With DFT-r2SCAN, we obtain for Ba₂IrO₅ (Pnma) a lead of the best altermagnetic order over the best other of -54.5 meV per magnetic atom.
Calculations on Ni₂O₄Pt (Imma) with r²SCAN+U yield a lead of the best altermagnetic order over the best other of -12.6 meV per magnetic atom.
With DFT-r2SCAN, we obtain for Mn₂Se₄Ti (Cmmm) a lead of the best altermagnetic order over the best other of -2.7 meV per magnetic atom.
Calculations on vanadium triiodide (P6₃/mcm) with r²SCAN+U+rVV10 yield a lead of the best altermagnetic order over the best other of -9.6 meV per magnetic atom.
With r²SCAN+U+rVV10, we obtain for orthorhombic copper germanate a lead of the best altermagnetic order over the best other of -4.3 meV per magnetic atom.
With DFT-r2SCAN, we obtain for orthorhombic gadolinium pyrosilicate (Pnma) a lead of the best altermagnetic order over the best other of -0.2 meV per magnetic atom.
Calculations on MgMo₂O₄ (Fd3̄m) with r²SCAN+U yield a lead of the best altermagnetic order over the best other of -2.9 meV per magnetic atom.
Calculations on C₄CuEr₂Fe₂NiTb₂ (P4̄m2) with DFT-r2SCAN yield a lead of the best altermagnetic order over the best other of -54.7 meV per magnetic atom.